Computed values

crystal, case, method, remark, result
six-coordinated surface site of ScF3(100), "top Sc atom (originally bonded to 6 F) carrying 2 Me2amd (the surface has 2 F fewer; Me2amd = N,N'-dimethylacetamidinate), surface unit cell of 1.62 nm²", r2SCAN+rVV10, a state may be metastable, Bader partial charge on the scandium atom 2.20 e; combined Bader charge of the ligands -1.19 e; outward relaxation of the Sc atom -0.21 Å; shortest bond distance from the Sc atom to the surface 2.01 Å; number of bonds still linking the Sc atom to the surface 4
rock-salt BaO with 1 Ca for Ba in 16 formula units, "stress-free, space group R3m, pseudocubic axes a ≤ b ≤ c, single domain at 0 K and fixed strain", DFT-PBEsol, "the same calculation in r2SCAN+rVV10 missed its lab check; the cell is polar, so this may be a frozen ferroelectric's response", average static permittivity ⟨ε_s⟩ 63.4; total (electronic + ionic) dielectric constant along a 63.4; b-axis static k value 63.4; static dielectric constant along c 63.4
Ru(acac)3* → Ru(CH3C(O)CHC(CH2)O)(acac)2* + H* on Si-modified Ru(0001) (Si coverage 15.7 nm⁻²), "1.59 nm² cell, acac: acetylacetonate", RPBE//rev-vdW-DF2, this method puts whole depositions too far uphill; the search may have missed a lower arrangement of the layer, "surface reaction energy ΔE, each adsorbate in its own cell -0.42 eV"
a-InGaZnO (In:Ga:Zn = 3:2:1), "In atom (with a share of the trapped electrons; neighbours O at 2.09, 2.13 and 2.20 Å; nearest metal In at 2.93 Å; 4.35 Å from the defect) at an O vacancy holding one H (charge -1; as H on metal; the missing O was bonded to 2 In and 1 Ga; nearest metals Ga at 1.9 Å, In at 2.3 Å, In at 2.3 Å, In at 3.3 Å and In at 3.5 Å)", DFT (r2SCAN), "not checked against measurements; a learned potential made the glass; it may ionize in a larger cell; metals trap two of the electrons, and in HSE06 such forms are almost never as stable as charge +1; without the cell's charged background, about 0.2 eV higher per unit of positive charge; with the core hole its sign may differ", initial-state contribution to the In 1s binding energy shift from the average over In atoms in the defect-free film -0.20 eV; defect-induced initial-state shift in the In 1s binding energy of the same atom -0.36 eV